Q: What does HSE06 give for Sc3AgGa2 (space group P4/mmm)?
A: The density of states within about 0.2 eV of the Fermi level is 0.442 states/eV per atom.

Q: What does SOGGA11 give for Nb5Hf (space group C2/m) (-0.5% uniaxial strain along [100])?
A: The density of states within about 0.2 eV of the Fermi level is 1.489 states/eV per atom.

Task: estimate the r²SCAN+D3(BJ) result for HfTa2MoO6 (space group R3).
Answer: density of states within about 0.2 eV of the Fermi level 0.120 states/eV per atom, spin polarisation near the Fermi level 42.08 % and largest spin moment on one atom 0.702 μB

Task: estimate the HSE06 result for Sc4P3S (space group Cmmm).
Answer: density of states within about 0.2 eV of the Fermi level 0.192 states/eV per atom, shear modulus (Hill average) 75.41 GPa, Young's modulus (Hill average) 182.8 GPa, Poisson's ratio (Hill average) 0.212, longitudinal speed of sound in a polycrystal 7.739 km/s and transverse speed of sound in a polycrystal 4.677 km/s

Task: estimate the HSE06 result for Ti2ZrZn3 (space group P4/mmm) (lattice fixed to that of Ti2NbZn3).
Answer: density of states within about 0.2 eV of the Fermi level 0.675 states/eV per atom

Task: estimate the HSE06 result for ZrNbRu2 (space group P4/mmm) (remark: doubtful: the k-mesh, or the interpolation on it, may be too coarse).
Answer: density of states within about 0.2 eV of the Fermi level 0.491 states/eV per atom and mean Fermi velocity 4.264 10⁵ m/s

Task: estimate the HSE06 result for Zr2SeS (space group Imma).
Answer: density of states within about 0.2 eV of the Fermi level 0.613 states/eV per atom

Q: What does HSE06 give for Sr2Cd2SiGe (space group P4mm) (lattice fixed to that of Sr2Mg2SiGe)?
A: The density of states within about 0.2 eV of the Fermi level is 0.159 states/eV per atom.

Task: estimate the PBEsol+SOC result for Ag4SnSb (space group P4/mmm) ((110) plane strained biaxially by +1.5%, remaining dimensions unchanged).
Answer: density of states within about 0.2 eV of the Fermi level 0.342 states/eV per atom

Q: What does r²SCAN+D3(BJ)+SOC give for Ta2Mo3 (space group I4/mmm) (lattice fixed to that of W2Mo3)?
A: The density of states within about 0.2 eV of the Fermi level is 0.492 states/eV per atom.

Q: What does rMS-RPBEl give for PtAgCu (space group P3m1)?
A: The density of states within about 0.2 eV of the Fermi level is 0.349 states/eV per atom and the mean Fermi velocity is 8.632 10⁵ m/s.

Q: What does AM05 give for Hg4SSeTe2 (space group R3m) (on the lattice of Cd4SSeTe2)?
A: The density of states within about 0.2 eV of the Fermi level is 0.060 states/eV per atom.

Q: What does vdW-DF-cx give for NbNiGe (space group P4/nmm)?
A: The density of states within about 0.2 eV of the Fermi level is 0.844 states/eV per atom.

Q: What does r²SCAN-L give for SrAl2H2 (space group P-3m1)?
A: The density of states within about 0.2 eV of the Fermi level is 0.051 states/eV per atom.

Task: estimate the HSE06 result for CoNiAl2 (space group P4/mmm).
Answer: density of states within about 0.2 eV of the Fermi level 0.182 states/eV per atom, spin polarisation near the Fermi level 18.15 % and largest spin moment on one atom 1.427 μB

Task: estimate the PBEsol result for B3AlP3As (space group Amm2) (at a pressure of 1.5 GPa).
Answer: density of states within about 0.2 eV of the Fermi level 0.065 states/eV per atom